Computed values

Compound & Space group & Case & Functional & Remark & Result \\
\hline
B diffusing along the Ir(111)/TiN(111) CSL interface (Ti termination) & - & matched at 16:13 surface cells, rotated by 13.9°, TiN strained by 0.8% and 0.8% & GGA-PBEsol & the same calculation in r2SCAN missed its lab check; an idealized interface & Q = E$_f$ + E$_m$ along [$\bar{1}$01] (E$_f$ = 0 if no defect must form) 2.41 eV; Q = E$_f$ + E$_m$ along [1$\bar{2}$1] (E$_f$ = 0 if no defect must form) 2.41 eV; activation energy difference relative to bulk diffusion, along the easiest direction -0.09 eV; activation energy in the easiest direction minus the bulk value, plus the segregation energy -1.03 eV \\
adlayer of NH on Al-terminated D023-ZrAl$_3$(110) & - & 1.47 nm² cell & optB88-vdW//rev-vdW-DF2 & not checked against measurements; the surface itself rearranges; at best metastable in rev-vdW-DF2 & integral formation energy per adsorbate at 16.3 nm⁻², NH$_3$(g)/H$_2$(g) references -0.73 eV \\
beta-Ga2O3 & C2/m & Mn on Ga's site, octahedral Ga site, charge +1, 3 unpaired electrons & GGA-PBEsol & - & smallest eigenvalue of the on-site force-constant matrix of Mn 23.1 eV/Å²; middle eigenvalue of the on-site force-constant matrix of Mn 26.5 eV/Å²; Mn self-force constant along the stiffest principal axis 28.5 eV/Å² \\
H-passivated InN(0001) (2×2) surface with N adatoms & - & reaction H* → H(g) (desorption of a radical) at a surface N adatom, 1.30 nm² cell & HSE06-D3(BJ)//r2SCAN+rVV10 & not checked against measurements & ΔE$_{des}$ 4.86 eV \\